{"formula": "FeCuEuRaO₅", "sg": "No. 99", "xc": "r2SCAN+U", "nearest neighbours (Fe–O) [Å]": 1.85, "nearest neighbours (Cu–O) [Å]": 1.96, "nearest neighbours (Eu–O) [Å]": 2.42, "nearest neighbours (Ra–O) [Å]": 2.80}
{"formula": "Hf₁₅SiO₃₂", "sg": "No. 1", "xc": "r²SCAN", "mean Bader basin volume (Hf) [Å³]": 9.9, "mean Bader basin volume (Si) [Å³]": 2.9, "mean Bader basin volume (O) [Å³]": 12.1}
{"formula": "ZnNiCa", "sg": "No. 62", "xc": "r²SCAN", "states at the Fermi level per eV per atom of its element (Ca 3d)": 0.32, "states at the Fermi level per eV per atom of its element (Ni 3d)": 0.40, "states at the Fermi level per eV per atom of its element (Zn 3d)": 0.007}
{"formula": "Ga₂YBO₆", "sg": "No. 15", "xc": "r²SCAN", "volume [Å³/atom]": 11.4}
{"formula": "Pd₂NbGe₃", "sg": "No. 26", "xc": "r²SCAN", "energy of formation [eV/atom]": -0.41}
{"formula": "MgY₂", "sg": "No. 123", "xc": "r²SCAN", "Curie Weiss temperature [K]": 49}
{"formula": "Ga₂CoMn", "sg": "No. 123", "xc": "r²SCAN", "elastic constant (C11) [GPa]": 192, "elastic constant (C12) [GPa]": 56.9, "elastic constant (C13) [GPa]": 99.0, "elastic constant (C33) [GPa]": 155, "elastic constant (C44) [GPa]": 95.8, "elastic constant (C66) [GPa]": 98.1}
{"formula": "SnPtLa₂", "sg": "No. 38", "xc": "r²SCAN", "unscreened plasma energy of free electrons [eV]": 2.63, "least unscreened plasma energy over polarisations [eV]": 1.48, "lowest plasmon [eV]": 12.24, "plasmonic quality −ε1/ε2 at 633 nm": 0.12, "sunlight absorbed by an opaque piece [%]": 48, "daylight through a 10 nm film [%]": 31}